Relaxed structures from a DFT study of Cr on Al's site in InAlP2 (P-4m2)

They can include metastable forms and reference structures, such as a clean host or a free molecule. Learned potentials proposed many of the starting structures, and made any amorphous part.

A periodic cell (Al11CrIn12P24, net moment 3 μB), relaxed in HSE06:
48
Lattice="-4.0164 -8.0328 -5.6938 4.0164 -8.0328 5.6938 -8.0328 4.0164 5.6938" pbc="T T T"
In -4.033 -8.016 -5.674
Al -6.126 -6.026 -2.833
P -2.016 -8.004 -1.6
P -2.011 -4.05 -1.608
P -2.011 -12.048 -1.545
P -6.036 -8.04 -1.549
P -6.048 -4.011 -1.547
In -0.011 -12.065 0.02
In -4.021 -12.04 0.003
In -8.025 -8.032 0.02
In -4.01 -8.027 -0.027
In -8.022 -3.988 0.044
In -4.009 -4.035 -0.035
P -4.023 -10.027 1.543
P -0.021 -10.031 1.529
P -4.017 -6.028 1.535
P 0.002 -6.027 1.531
P -3.954 -2.027 1.521
P 0.011 -2.02 1.527
P -0.113 -14.057 1.609
P -8.013 -6.021 1.56
P -7.925 -1.993 1.626
Cr -10.046 -2.013 2.718
Al -2.02 -10.036 2.846
Al 1.987 -10.035 2.832
Al -10.035 -6.028 2.83
Al -2.007 -6.027 2.834
Al 2.004 -6.024 2.841
Al -1.978 -2.016 2.845
Al -6.02 -10.036 2.869
Al -6.007 -6.031 2.864
Al -5.918 -2.008 2.861
P -2.016 -8.029 4.143
P 2 -8.03 4.148
P -2.006 -4.023 4.141
P -6.022 -12.034 4.185
P -6.018 -8.036 4.179
P -6.001 -4.018 4.153
P -6.009 0.003 4.156
In -4 -8.039 5.725
In -0.009 -8.034 5.696
In -8.042 -4.007 5.656
In -4.001 -4.014 5.708
In -8.046 -0.011 5.66
P -0.068 -6.018 7.233
P -4.029 -6.019 7.255
P -4.01 -2.007 7.258
Al -2.036 -6.012 8.571

A periodic cell (Al11CrIn12P24, charge -1, net moment 4 μB), relaxed in HSE06:
48
Lattice="-4.0164 -8.0328 -5.6938 4.0164 -8.0328 5.6938 -8.0328 4.0164 5.6938" pbc="T T T"
In -4.042 -7.99 -5.644
Al -6.106 -6.023 -2.859
P -2.009 -8.13 -1.608
P -6.029 -8.036 -1.554
P -6.049 -4.019 -1.552
P -2.021 -3.924 -1.609
P -2.01 -12.091 -1.543
In -3.995 -4.003 -0.05
In -0.043 -3.999 -0.054
In -0.016 -12.076 0.039
In -4.02 -12.044 0.003
In -3.981 -8.055 -0.045
In -8.019 -8.034 0.009
In -8.01 -3.98 0.058
P -0.014 -10.029 1.54
P -4.009 -6.03 1.504
P -0.007 -6.027 1.492
P -3.958 -2.012 1.533
P 0.026 -2.019 1.532
P -0.105 -14.046 1.603
P -4.035 -10.035 1.556
P -8.01 -6.034 1.558
P -7.926 -2.002 1.613
Al -2.018 -10.04 2.847
Al -2.003 -6.027 2.811
Cr -10.042 -2.01 2.837
Al -5.938 -2.006 2.843
Al -1.968 -2.008 2.836
Al -6.026 -10.043 2.886
Al 1.982 -9.972 2.859
Al -10.03 -6.092 2.851
Al -5.996 -6.038 2.851
P -2.023 -8.021 4.135
P -6 -4.023 4.144
P -2 -4.022 4.128
P -6.028 -12.039 4.204
P -6.015 -8.034 4.186
P 2.001 -7.985 4.153
P -6.013 0.002 4.157
In -8.063 -4.039 5.638
In -3.994 -8.058 5.748
In -0.014 -8.028 5.69
In -3.998 -4.021 5.696
P -0.078 -6.018 7.24
P -4.008 -2.011 7.249
P -4.037 -6.01 7.255
Al -6.041 -2.008 8.515
Al -2.047 -6.008 8.577

A periodic cell (Al11CrIn12P24, charge -2, net moment 5 μB), relaxed in HSE06:
48
Lattice="-4.0164 -8.0328 -5.6938 4.0164 -8.0328 5.6938 -8.0328 4.0164 5.6938" pbc="T T T"
Al -6.045 -6.03 -2.899
Al -2.001 -10.04 -2.805
P -2.024 -12.07 -1.57
P -6.011 -4.04 -1.57
P -1.997 -8.088 -1.541
P -6.014 -8.02 -1.54
P -2.007 -3.96 -1.545
In -0.038 -16.023 0.024
In -0.032 -12.091 0.017
In -4.012 -12.046 0.005
In -3.964 -8.051 -0.017
In -0.038 -8.068 -0.011
In -8.027 -8.018 0.001
In -7.992 -3.975 0.019
In -3.977 -3.989 -0.027
In -0.047 -3.97 -0.015
P -0.072 -14.055 1.537
P -4.017 -6.02 1.53
P -0.002 -6.016 1.507
P -7.955 -2.011 1.547
P 0.006 -10.065 1.553
P -4.036 -10.046 1.573
P -8.027 -6.016 1.554
P -3.975 -1.998 1.564
P 0.03 -1.983 1.56
Al -2.001 -10.057 2.845
Al -1.998 -6.02 2.814
Al 1.988 -6.025 2.826
Cr -10.041 -2.008 2.83
Al -5.998 -1.998 2.819
Al -6.032 -10.054 2.884
Al 1.989 -10.039 2.888
Al -6.015 -6.027 2.852
Al -1.971 -1.991 2.85
P -2.007 -8.021 4.114
P 1.99 -8.009 4.125
P -6.028 -4.01 4.147
P -2.006 -4.017 4.14
P -6.032 -12.056 4.184
P -6.025 -8.034 4.165
P -6.033 0.002 4.159
In -3.991 -8.078 5.717
In -0.007 -8.038 5.688
In -4.021 -4.027 5.694
P -4.042 -6.031 7.242
P -0.061 -6.026 7.239
P -4.012 -2.007 7.24
Al -2.047 -6.02 8.559

A periodic cell (Al11CrIn12P24, charge +3), relaxed in HSE06 with forces of up to 0.12 eV/Å left:
48
Lattice="-4.0164 -8.0328 -5.6938 4.0164 -8.0328 5.6938 -8.0328 4.0164 5.6938" pbc="T T T"
P -3.873 -6.025 -3.985
Al -6.067 -6.015 -2.775
Cr -2.015 -6.026 -2.835
P -2.01 -7.931 -1.685
P -2.016 -4.136 -1.679
P -6.026 -8.049 -1.565
P -2.008 -12.058 -1.528
P -6.021 -3.979 -1.537
In -4.055 -8.011 0.002
In -8.062 -4.059 -0.016
In -4.053 -4.049 0.031
P -3.994 -10.027 1.514
P -4.035 -2.017 1.526
P -0.04 -2.018 1.547
P -0.019 -10.042 1.551
P -8.031 -6.019 1.554
P -4.008 -6.037 1.552
P -0.016 -6.037 1.567
P -8.195 -1.995 1.708
Al -6.009 -10.024 2.805
Al -2.028 -10.014 2.85
Al -10.052 -6.075 2.793
Al -6.019 -6.03 2.842
Al -2.024 -6.031 2.875
Al -5.989 -2.012 2.904
Al -2.045 -2.032 2.857
P -6.009 -12.019 4.122
P -6.017 -8.045 4.131
P -6.035 -4.034 4.136
P -6.033 0.02 4.128
P -2.006 -8.043 4.177
P 2.014 -8.022 4.168
P -2.016 -4.025 4.151
In -8 -7.983 5.656
In -4.036 -7.968 5.666
In 0.004 -8.025 5.709
In -8.002 -3.99 5.692
In -4.014 -4.007 5.69
In -0.012 -4.011 5.692
In -7.996 -0.037 5.701
In -4.02 -0.007 5.686
In -7.993 3.963 5.659
P 0.034 -6.013 7.232
P -4.016 -2.004 7.234
P -3.995 -6.027 7.266
Al -6.018 -5.973 8.493
Al -1.967 -6.01 8.537
Al -6.01 -2.007 8.53

A periodic cell (Al11CrIn12P24, charge +3), relaxed in HSE06:
48
Lattice="-4.0164 -8.0328 -5.6938 4.0164 -8.0328 5.6938 -8.0328 4.0164 5.6938" pbc="T T T"
Al -6.041 -6.023 -2.796
Cr -1.994 -6.034 -2.824
P -2.018 -8.036 -1.595
P -2.02 -4.026 -1.603
P -2.003 -12.056 -1.54
P -6.043 -8.048 -1.549
P -6.03 -3.998 -1.532
In -4.039 -8.024 -0.031
In -8.054 -4.037 -0.012
In -4.026 -4.034 -0.013
P -8.032 -6.018 1.549
P 0.042 -14.055 1.631
P -4.009 -10.038 1.571
P -0.005 -10.036 1.555
P -4.017 -6.035 1.573
P -0.005 -6.026 1.559
P -8.075 -1.995 1.614
P -4.024 -2.01 1.561
P -0.009 -2.019 1.557
Al -6.039 -10.03 2.833
Al -10.033 -6.059 2.823
Al -6.037 -6.027 2.845
Al -2.004 -10.028 2.86
Al -2.008 -6.026 2.864
Al -6.013 -2.012 2.881
Al -2.017 -2.024 2.854
P -6.013 -12.037 4.131
P -6.021 -8.034 4.135
P -6.02 -4.025 4.143
P -2.02 -4.02 4.148
P -6.015 0.011 4.136
P -2.01 -8.036 4.163
P 2.014 -8.024 4.152
In -8.014 -8.014 5.656
In -4.032 -7.994 5.671
In 0.007 -8.027 5.678
In -8.021 -4.004 5.66
In -4.016 -4.007 5.692
In -0.003 -4.009 5.662
In -8.021 -0.009 5.651
In -4.025 -0.006 5.699
P -4.01 -6.022 7.249
P -4.025 -2.008 7.246
P 0.013 -6.013 7.265
Al -6.016 -5.992 8.519
Al -2.005 -6.014 8.536
Al -6.016 -2.007 8.542
In -3.996 -4.036 11.343

A periodic cell (Al11CrIn12P24, charge -3), relaxed in HSE06 with forces of up to 0.12 eV/Å left:
48
Lattice="-4.0164 -8.0328 -5.6938 4.0164 -8.0328 5.6938 -8.0328 4.0164 5.6938" pbc="T T T"
Al -5.976 -6.04 -2.866
Al -2.019 -10.015 -2.845
P -2.029 -12.056 -1.582
P -2.017 -7.979 -1.602
P -2.006 -4.096 -1.615
P -5.995 -4.044 -1.558
P -6.014 -8.039 -1.543
In -0.016 -16.029 -0.012
In -0.026 -12.117 -0.006
In -0.061 -8.053 -0.017
In -3.963 -8.046 -0.008
In -8.016 -3.993 -0.014
In -3.951 -4.028 -0.019
In -0.057 -4.001 -0.022
P 0.004 -10.075 1.523
P -8.038 -6.022 1.541
P -0.017 -6.027 1.528
P -0.003 -1.994 1.538
P 0.063 -14.073 1.573
P -4.011 -10.063 1.554
P -4.024 -6.035 1.552
P -8.062 -2.024 1.561
P -4.014 -2.016 1.554
Al -6.022 -10.062 2.842
Al -1.99 -10.072 2.837
Al 2.002 -10.094 2.838
Al -6.032 -6.034 2.849
Al -2.008 -6.04 2.836
Al 1.981 -6.038 2.828
Cr -10.016 -2.031 2.826
Al -6.036 -2.016 2.825
Al -2.001 -2.006 2.845
P -6.026 -12.069 4.131
P -6.033 -8.051 4.134
P -2.004 -8.054 4.118
P 1.994 -8.057 4.109
P -6.043 -4.02 4.144
P -2.019 -4.024 4.133
P -6.035 -0.016 4.146
In -4.014 -8.086 5.687
In -0.002 -8.048 5.684
In -4.031 -4.032 5.689
In -0.005 -4.033 5.692
In -4.018 0 5.686
P -4.01 -6.049 7.229
P 0.011 -6.042 7.243
P -4.022 -2.017 7.241
Al -2.002 -6.045 8.534

A periodic cell (Al11CrIn12P24, charge -3, net moment 4 μB), relaxed in HSE06:
48
Lattice="-4.0164 -8.0328 -5.6938 4.0164 -8.0328 5.6938 -8.0328 4.0164 5.6938" pbc="T T T"
Al -6.035 -6.044 -2.907
Al -2.005 -10.047 -2.815
P -2.025 -12.079 -1.586
P -6.019 -8.034 -1.556
P -6.011 -4.054 -1.587
P -2.002 -8.106 -1.536
P -2.005 -3.969 -1.544
In -0.03 -12.102 0.001
In -3.975 -8.069 -0.018
In -0.035 -8.082 -0.015
In -7.991 -3.995 0
In -3.984 -4.001 -0.03
In -0.041 -3.985 -0.018
P -0.067 -14.072 1.52
P 0.011 -10.079 1.549
P -8.029 -6.03 1.547
P -4.021 -6.034 1.519
P -0.005 -6.03 1.506
P -7.954 -2.025 1.524
P -4.035 -10.065 1.565
P -3.989 -2.008 1.56
P 0.022 -1.996 1.557
Al -2 -10.072 2.833
Al -6.016 -6.042 2.842
Al -2.005 -6.034 2.803
Cr -10.035 -2.024 2.83
Al -6.01 -2.013 2.813
Al -1.982 -2.006 2.844
Al -6.029 -10.066 2.869
Al 1.998 -10.06 2.872
P -2.003 -8.036 4.092
P 1.991 -8.03 4.106
P -6.028 -4.027 4.133
P -2.011 -4.032 4.122
P -6.031 -0.012 4.145
P -6.03 -12.069 4.163
P -6.024 -8.048 4.151
In -3.985 -8.089 5.694
In -0.009 -8.05 5.675
In 3.983 -8.01 5.699
In -4.019 -4.039 5.682
In 0 -4.028 5.686
In -4.01 0.001 5.686
P -4.03 -6.045 7.231
P -0.048 -6.039 7.232
P -4.011 -2.021 7.235
Al -2.036 -6.035 8.547
Al -6.045 -2.022 8.508

A periodic cell (Al11CrIn12P24, charge +2, net moment 1 μB), relaxed in HSE06 with forces of up to 0.15 eV/Å left:
48
Lattice="-4.0164 -8.0328 -5.6938 4.0164 -8.0328 5.6938 -8.0328 4.0164 5.6938" pbc="T T T"
Al -6.046 -6.025 -2.807
Cr -2.017 -6.026 -2.823
P -2.021 -8.018 -1.605
P -2.02 -4.031 -1.603
P -2.006 -12.058 -1.535
P -6.025 -8.044 -1.546
P -6.019 -3.997 -1.535
In -4.016 -12.045 -0.001
In -4.029 -8.02 -0.001
In -8.048 -4.029 -0.029
In -4.023 -4.034 0.011
P -4.002 -10.033 1.534
P -0.01 -10.04 1.544
P -4.019 -2.015 1.539
P -0.022 -2.011 1.548
P 0.044 -14.05 1.629
P -8.034 -6.015 1.554
P -4.013 -6.03 1.553
P -0.004 -6.029 1.554
P -8.089 -1.999 1.636
Al -6.01 -10.031 2.829
Al -2.014 -10.032 2.844
Al -10.055 -6.057 2.822
Al -6.016 -6.021 2.844
Al 2.007 -6.027 2.848
Al -2.013 -6.027 2.852
Al -5.995 -2.009 2.881
Al -2.023 -2.02 2.851
P -6.024 -12.037 4.13
P -6.027 -8.033 4.132
P -6.033 -4.023 4.145
P -2.003 -4.023 4.15
P -6.032 0.011 4.143
P -2.002 -8.04 4.16
P 2.01 -8.026 4.162
In -8.02 -8.018 5.676
In -4.026 -8.005 5.657
In 0.004 -8.03 5.702
In -8.035 -4.003 5.681
In -4.012 -4.011 5.671
In -8.037 -0.014 5.684
In -4.019 -0.006 5.677
In -8.018 4.002 5.678
P 0.021 -6.017 7.237
P -4.017 -2.009 7.248
P -4.003 -6.028 7.255
Al -6.029 -5.994 8.517
Al -1.978 -6.022 8.539

A periodic cell (Al11CrIn12P24, charge +3, net moment 2 μB), relaxed in HSE06:
48
Lattice="-4.0164 -8.0328 -5.6938 4.0164 -8.0328 5.6938 -8.0328 4.0164 5.6938" pbc="T T T"
Al -6.025 -6.022 -2.806
Cr -2.019 -6.026 -2.808
P -2.004 -8.035 -1.597
P -2.005 -4.014 -1.596
P -1.991 -12.062 -1.539
P -6.036 -8.043 -1.549
P -6.031 -3.996 -1.536
In -4.023 -8.024 -0.045
In -8.056 -4.031 -0.026
In -4.017 -4.03 -0.033
P 0.049 -14.049 1.629
P -4.008 -10.036 1.559
P -0.003 -10.043 1.551
P -8.033 -6.015 1.557
P -4.012 -6.031 1.569
P 0.002 -6.028 1.553
P -8.095 -1.998 1.632
P -4.026 -2.013 1.563
P -0.014 -2.007 1.555
Al -6.034 -10.034 2.839
Al -1.996 -10.034 2.844
Al -10.05 -6.06 2.822
Al -1.993 -6.029 2.849
Al -2.007 -2.017 2.849
Al -6.03 -6.021 2.853
Al -6.021 -2.009 2.891
P -6.026 -12.036 4.132
P -6.03 -8.035 4.13
P -6.034 -4.024 4.144
P -2.016 -4.023 4.145
P -6.034 0.009 4.144
P -2.014 -8.04 4.157
P 2.022 -8.021 4.159
In 0.002 -4.012 5.644
In -8.014 -8.014 5.679
In -4.036 -8.003 5.658
In 0.005 -8.03 5.658
In -8.029 -4.006 5.689
In -4.019 -4.013 5.673
In -8.032 -0.009 5.691
In -4.026 -0.005 5.68
In -8.015 3.998 5.683
P -4.021 -2.01 7.246
P -4.005 -6.028 7.257
P 0.017 -6.015 7.263
Al -6.026 -5.99 8.518
Al -6.026 -2.011 8.537
Al -2.001 -6.022 8.554

A periodic cell (Al11CrIn12P24, charge -3, net moment 6 μB), relaxed in HSE06:
48
Lattice="-4.0164 -8.0328 -5.6938 4.0164 -8.0328 5.6938 -8.0328 4.0164 5.6938" pbc="T T T"
Al -6.038 -6.027 -2.892
Al -2.008 -10.039 -2.811
P -2.027 -12.066 -1.568
P -6.017 -4.037 -1.571
P -2.005 -8.084 -1.538
P -6.022 -8.02 -1.543
P -2.005 -3.963 -1.543
In -0.035 -16.023 0.017
In -0.031 -12.091 0.013
In -3.972 -8.051 -0.011
In -0.039 -8.064 -0.012
In -8.024 -8.022 0.008
In -7.992 -3.977 0.019
In -3.981 -3.987 -0.024
In -0.044 -3.974 -0.013
P -0.06 -14.058 1.536
P -4.021 -6.017 1.531
P -0.008 -6.016 1.517
P -7.96 -2.01 1.545
P 0.007 -10.058 1.552
P -4.031 -10.05 1.569
P -8.028 -6.02 1.558
P -3.988 -1.994 1.562
P 0.016 -1.986 1.56
Al -2.001 -10.057 2.843
Al -2.006 -6.022 2.818
Al 1.986 -6.024 2.825
Cr -10.037 -2.009 2.833
Al -6.003 -2.002 2.826
Al -6.024 -10.05 2.878
Al 1.995 -10.041 2.878
Al -6.015 -6.028 2.853
Al -1.985 -1.99 2.853
P -2.007 -8.025 4.108
P 1.991 -8.014 4.122
P -6.021 -4.015 4.149
P -2.012 -4.016 4.132
P -6.028 -12.052 4.175
P -6.022 -8.034 4.164
P -6.024 0 4.158
In -3.986 -8.078 5.713
In -0.012 -8.035 5.684
In -4.015 -4.026 5.698
In -0.004 -4.015 5.696
P -4.026 -6.029 7.246
P -0.046 -6.026 7.239
P -4.01 -2.01 7.249
Al -2.031 -6.021 8.562

A periodic cell (Al11CrIn12P24, charge +1, net moment 2 μB), relaxed in DD-RSH-CAM:
48
Lattice="-4.0164 -8.0328 -5.6938 4.0164 -8.0328 5.6938 -8.0328 4.0164 5.6938" pbc="T T T"
Al -6.04 -6.02 -2.826
Cr -2.009 -6.03 -2.789
P -2.025 -8.099 -1.567
P -6.032 -8.039 -1.567
P -6.035 -4.007 -1.55
P -2.022 -3.957 -1.578
P -2.01 -12.068 -1.547
In -4.047 -8.035 0.007
In -12.035 -4.023 -0.007
In -8.042 -4.021 0.009
In -4.037 -4.016 0.008
P -0.013 -10.032 1.548
P -4.01 -6.026 1.545
P -0.012 -6.027 1.545
P -0.013 -2.015 1.545
P 0.015 -14.049 1.586
P -4.013 -10.043 1.553
P -8.021 -6.032 1.553
P -8.049 -2.003 1.586
P -4.021 -2.007 1.553
Al -6.025 -10.036 2.841
Al -10.038 -6.08 2.801
Al -6.015 -6.031 2.847
Al -2.014 -2.016 2.846
Al -2.016 -10.034 2.853
Al -2.013 -6.028 2.856
Al -6.014 -2.009 2.867
P -6.019 -12.037 4.141
P -6.018 -8.037 4.141
P -2.009 -8.037 4.146
P 2.007 -8.013 4.149
P -6.014 -4.023 4.133
P -2.003 -4.017 4.132
P -6.017 0.005 4.135
In -8.02 -8.019 5.682
In -4.02 -8.015 5.699
In -0.005 -8.028 5.703
In -8.019 -4.007 5.675
In -4.004 -4.009 5.688
In -0.006 -4.017 5.697
In -8.024 -0.009 5.678
In -4.011 -0.006 5.693
P -4.003 -6.01 7.249
P -4.018 -2.008 7.248
P 0.003 -6.02 7.251
Al -6.019 -5.968 8.498
Al -1.999 -6.017 8.549
Al -6.028 -2.01 8.52

A periodic cell (Al11CrIn12P24, net moment 3 μB), relaxed in DD-RSH-CAM:
48
Lattice="-4.0164 -8.0328 -5.6938 4.0164 -8.0328 5.6938 -8.0328 4.0164 5.6938" pbc="T T T"
In -4.037 -8.019 -5.677
Al -6.142 -6.027 -2.831
P -2.013 -12.049 -1.552
P -6.037 -8.04 -1.553
P -2.014 -8.013 -1.595
P -6.047 -4.011 -1.554
P -2.012 -4.041 -1.603
In -0.016 -12.061 0.016
In -4.021 -12.039 0.002
In -8.025 -8.033 0.022
In -4.011 -8.029 -0.023
In -8.019 -3.992 0.04
In -4.011 -4.033 -0.031
P -0.02 -10.033 1.537
P -4.018 -6.029 1.542
P 0.002 -6.027 1.536
P -3.947 -2.025 1.526
P 0.014 -2.02 1.534
P -0.142 -14.056 1.601
P -4.024 -10.029 1.551
P -8.014 -6.022 1.567
P -7.897 -1.993 1.618
Cr -10.046 -2.013 2.701
Al -2.019 -10.037 2.846
Al 1.987 -10.034 2.836
Al -10.034 -6.029 2.833
Al -2.007 -6.026 2.833
Al 2.004 -6.024 2.839
Al -1.974 -2.015 2.848
Al -6.021 -10.036 2.87
Al -6.008 -6.031 2.866
Al -5.903 -2.008 2.866
P -2.014 -8.028 4.134
P 1.999 -8.027 4.141
P -5.999 -4.019 4.149
P -2.006 -4.024 4.135
P -6.022 -12.034 4.181
P -6.018 -8.036 4.175
P -6.007 0.003 4.153
In -3.995 -8.035 5.721
In -0.009 -8.034 5.694
In -8.04 -4.01 5.661
In -3.999 -4.015 5.708
In -8.045 -0.01 5.663
P -0.078 -6.018 7.236
P -4.031 -6.018 7.261
P -4.01 -2.008 7.263
Al -2.04 -6.012 8.574

A periodic cell (Al11CrIn12P24, charge -1, net moment 4 μB), relaxed in DD-RSH-CAM:
48
Lattice="-4.0164 -8.0328 -5.6938 4.0164 -8.0328 5.6938 -8.0328 4.0164 5.6938" pbc="T T T"
In -4.047 -7.995 -5.651
Al -6.118 -6.025 -2.863
P -2.01 -8.155 -1.592
P -6.029 -8.035 -1.559
P -6.046 -4.022 -1.562
P -2.021 -3.899 -1.594
P -2.014 -12.098 -1.549
In -0.021 -12.071 0.032
In -4.021 -12.044 0.004
In -3.987 -8.061 -0.036
In -8.018 -8.035 0.009
In -4 -3.998 -0.043
In -0.038 -3.994 -0.048
In -8.004 -3.984 0.051
P -0.012 -10.031 1.548
P -4.01 -6.029 1.51
P -0.008 -6.027 1.495
P -3.95 -2.008 1.541
P 0.029 -2.017 1.54
P -0.131 -14.046 1.587
P -4.037 -10.039 1.567
P -8.01 -6.035 1.563
P -7.901 -2.001 1.598
Al -2.017 -10.041 2.848
Al -2.003 -6.025 2.809
Cr -10.043 -2.01 2.838
Al -5.928 -2.006 2.844
Al -1.962 -2.007 2.839
Al -6.028 -10.043 2.889
Al 1.982 -9.963 2.861
Al -10.027 -6.102 2.854
Al -5.997 -6.037 2.852
P -2.019 -8.019 4.124
P 1.997 -7.978 4.147
P -5.998 -4.022 4.14
P -1.999 -4.022 4.122
P -6.029 -12.04 4.199
P -6.015 -8.033 4.18
P -6.012 0.002 4.152
In -8.058 -4.044 5.644
In -3.987 -8.053 5.74
In -0.015 -8.028 5.69
In -3.996 -4.02 5.695
P -0.088 -6.019 7.243
P -4.039 -6.009 7.259
P -4.006 -2.012 7.254
Al -6.042 -2.008 8.509
Al -2.052 -6.009 8.579

A periodic cell (Al11CrIn12P24, charge -2, net moment 5 μB), relaxed in DD-RSH-CAM:
48
Lattice="-4.0164 -8.0328 -5.6938 4.0164 -8.0328 5.6938 -8.0328 4.0164 5.6938" pbc="T T T"
Al -6.056 -6.031 -2.903
Al -1.999 -10.05 -2.801
P -2.025 -12.077 -1.575
P -6.01 -4.043 -1.579
P -1.998 -8.106 -1.537
P -6.013 -8.018 -1.545
P -2.008 -3.943 -1.542
In -0.042 -16.026 0.022
In -0.036 -12.088 0.014
In -4.012 -12.046 0.006
In -3.966 -8.056 -0.013
In -0.036 -8.073 -0.01
In -8.026 -8.018 0.001
In -7.987 -3.978 0.016
In -3.98 -3.984 -0.024
In -0.045 -3.966 -0.014
P -0.09 -14.055 1.533
P -4.019 -6.02 1.534
P -0.003 -6.016 1.508
P -7.937 -2.011 1.544
P 0.008 -10.066 1.56
P -4.038 -10.048 1.582
P -8.027 -6.017 1.559
P -3.968 -1.997 1.571
P 0.034 -1.983 1.567
Al -2 -10.058 2.845
Al -1.999 -6.019 2.812
Al 1.987 -6.024 2.821
Cr -10.041 -2.009 2.829
Al -5.988 -1.998 2.818
Al -6.033 -10.054 2.887
Al 1.989 -10.029 2.893
Al -6.015 -6.026 2.853
Al -1.966 -1.99 2.853
P -2.004 -8.02 4.105
P 1.989 -8.002 4.12
P -6.027 -4.009 4.141
P -2.005 -4.017 4.135
P -6.033 -12.057 4.181
P -6.024 -8.032 4.161
P -6.032 0.001 4.155
In -3.985 -8.075 5.712
In -0.007 -8.038 5.688
In -4.019 -4.027 5.694
P -4.045 -6.031 7.247
P -0.071 -6.026 7.243
P -4.011 -2.008 7.245
Al -2.052 -6.02 8.562

A periodic cell (Al11CrIn12P24, charge +3), relaxed in DD-RSH-CAM with forces of up to 0.12 eV/Å left:
48
Lattice="-4.0164 -8.0328 -5.6938 4.0164 -8.0328 5.6938 -8.0328 4.0164 5.6938" pbc="T T T"
P -3.885 -6.023 -3.97
Al -6.068 -6.016 -2.763
Cr -2.016 -6.023 -2.828
P -2.019 -7.956 -1.704
P -2.011 -4.107 -1.705
P -6.027 -8.051 -1.566
P -2.004 -12.058 -1.53
P -6.02 -3.977 -1.538
In -4.052 -8.007 0.003
In -4.042 -4.053 0.025
In -8.066 -4.045 -0.008
P -3.995 -10.026 1.52
P -4.041 -2.021 1.53
P -0.052 -2.017 1.544
P -0.026 -10.042 1.553
P -8.024 -6.018 1.554
P -4.006 -6.035 1.559
P -0.009 -6.035 1.577
P -8.186 -1.992 1.721
Al -6.008 -10.024 2.808
Al -10.053 -6.09 2.771
Al -6.016 -6.033 2.842
Al -2.032 -10.014 2.853
Al -2.02 -6.032 2.875
Al -5.989 -2.015 2.914
Al -2.052 -2.033 2.859
P -6.008 -12.022 4.115
P -6.021 -8.045 4.127
P -6.039 -4.04 4.135
P -2.018 -4.026 4.142
P -6.032 0.019 4.125
P -2.008 -8.043 4.171
P 2.018 -8.02 4.168
In -7.995 -7.996 5.663
In -4.04 -7.975 5.669
In 0.001 -8.025 5.708
In -8.012 -3.983 5.688
In -4.014 -4.005 5.689
In -0.015 -4.01 5.691
In -8.001 -0.043 5.697
In -4.021 -0.01 5.692
In -7.986 3.972 5.662
P 0.04 -6.013 7.237
P -4.013 -2.005 7.244
P -3.984 -6.026 7.264
Al -6.012 -5.957 8.472
Al -1.962 -6.011 8.537
Al -6.005 -2.008 8.531

A periodic cell (Al11CrIn12P24, charge +3), relaxed in DD-RSH-CAM:
48
Lattice="-4.0164 -8.0328 -5.6938 4.0164 -8.0328 5.6938 -8.0328 4.0164 5.6938" pbc="T T T"
Al -6.036 -6.021 -2.809
Cr -2.003 -6.033 -2.728
P -2.018 -8.139 -1.571
P -6.038 -8.043 -1.56
P -2.018 -3.926 -1.584
P -2 -12.083 -1.546
P -6.033 -4.002 -1.541
In -4.034 -8.038 -0.039
In -8.05 -4.024 -0.019
In -4.024 -4.018 -0.024
P -0.009 -6.028 1.545
P 0.033 -14.051 1.639
P -4.014 -10.05 1.581
P -0.006 -10.043 1.563
P -8.029 -6.021 1.558
P -4.013 -6.035 1.564
P -8.071 -1.992 1.633
P -4.022 -2 1.572
P -0.009 -2.009 1.566
Al -6.039 -10.034 2.843
Al -10.037 -6.1 2.818
Al -6.027 -6.026 2.845
Al -2.004 -10.035 2.86
Al -2.003 -6.028 2.851
Al -6.016 -2.008 2.876
Al -2.012 -2.017 2.853
P -6.023 -12.037 4.132
P -6.023 -8.034 4.13
P -2.008 -8.035 4.143
P 2.013 -8 4.147
P -6.022 -4.025 4.133
P -2.009 -4.021 4.128
P -6.021 0.011 4.133
In -8.016 -8.025 5.664
In -4.024 -8.008 5.661
In 0.002 -8.024 5.669
In -8.026 -4.019 5.657
In -4.009 -4.007 5.664
In -0.003 -4.013 5.652
In -8.028 0.003 5.654
In -4.019 -0.005 5.677
P -4.022 -2.01 7.249
P -4.007 -6.019 7.257
P 0.008 -6.011 7.27
Al -6.02 -5.953 8.515
Al -2.002 -6.016 8.547
Al -6.028 -2.01 8.523
In -4.002 -4.02 11.358

A periodic cell (Al11CrIn12P24, charge -3), relaxed in DD-RSH-CAM:
48
Lattice="-4.0164 -8.0328 -5.6938 4.0164 -8.0328 5.6938 -8.0328 4.0164 5.6938" pbc="T T T"
Al -6.029 -6.042 -2.877
Al -2.016 -10.05 -2.845
P -2.021 -12.065 -1.584
P -2.011 -8.07 -1.562
P -6.022 -8.043 -1.563
P -6.016 -4.042 -1.576
P -2.001 -4.008 -1.573
In -0.018 -12.099 -0.008
In -3.992 -8.061 -0.007
In -0.033 -8.068 -0.012
In -8.01 -3.994 -0.001
In -3.986 -4.017 -0.023
In -0.03 -4.003 -0.015
P -0.024 -14.076 1.546
P 0.008 -10.075 1.543
P -8.037 -6.028 1.549
P -4.025 -6.034 1.537
P -0.007 -6.032 1.53
P -4.004 -2.016 1.55
P 0.002 -2.001 1.548
P -4.023 -10.064 1.559
P -7.999 -2.017 1.555
Al -1.999 -10.065 2.834
Al 2.005 -10.058 2.844
Al -6.025 -6.038 2.84
Al -2.01 -6.037 2.82
Al -6.012 -2.017 2.832
Al -1.999 -2.016 2.841
Al -6.023 -10.059 2.857
Cr -10.034 -2.029 2.852
P -6.023 -12.068 4.139
P -6.022 -8.044 4.135
P -2.009 -8.045 4.102
P 1.999 -8.043 4.103
P -6.031 -4.028 4.131
P -2.013 -4.03 4.116
P -6.028 -0.01 4.134
In -3.997 -8.076 5.692
In -0.005 -8.048 5.676
In 3.998 -8.015 5.681
In -4.017 -4.029 5.685
In -0.004 -4.031 5.685
In -4.012 -0.005 5.687
P -4.015 -6.04 7.236
P -0.018 -6.042 7.237
P -4.01 -2.018 7.246
Al -2.014 -6.037 8.538
Al -6.038 -2.019 8.516
